Formula & Case & Method & Remark & Electron affinity [eV] \\
\hline
MoTe$_{4}$W & two-dimensional (2D) nanosheet & r²SCAN & - & 3.85 \\
CGe$_{2}$O$_{2}$ & two-dimensional (2D) nanosheet & GGA-PBEsol & - & 5.83 \\
zinc aluminum selenide & two-dimensional (2D) nanosheet & GGA-PBEsol & - & 3.56 \\
HfSSe & two-dimensional (2D) nanosheet, in-plane ε$_{xx}$ = ε$_{yy}$ = +1% & HSE06@PBE & - & 4.62 \\
S$_{6}$Sn$_{2}$Ti & two-dimensional (2D) nanosheet, in-plane ε$_{xx}$ = ε$_{yy}$ = -0.75% & DFT-LDA & - & 5.99 \\
BiSbSe$_{3}$ & two-dimensional (2D) nanosheet & GGA-PBE & - & 5.06 \\
MgH2O2 & sheet & r²SCAN & - & 0.70 \\
Br$_{4}$HgZn & two-dimensional (2D) nanosheet, in-plane ε$_{xx}$ = ε$_{yy}$ = +2.4% & PBE+D4 & - & 4.89 \\
Ga$_{6}$SSe$_{2}$Te$_{3}$ & two-dimensional (2D) nanosheet & PBE0 & doubtful & 3.84 \\
SbScSe$_{2}$Te & two-dimensional (2D) nanosheet & GGA-PBEsol & - & 5.23 \\
As$_{4}$S$_{3}$Te$_{3}$ & two-dimensional (2D) nanosheet & HSE06@PBE & - & 4.45 \\
MoS$_{6}$TiW & two-dimensional (2D) nanosheet & optB86b-vdW & - & 5.95 \\
GeTaVS6 & sheet & HSE & - & 5.33 \\
PbSe & sheet, +1% biaxial strain in its plane & HSE & - & 3.02 \\
STeW & two-dimensional (2D) nanosheet & r²SCAN & doubtful & 3.09 \\
In$_{2}$SSe & two-dimensional (2D) nanosheet, uniaxial ε = +2.4% along the shortest lattice translation & PBE+D3 & doubtful & 4.70 \\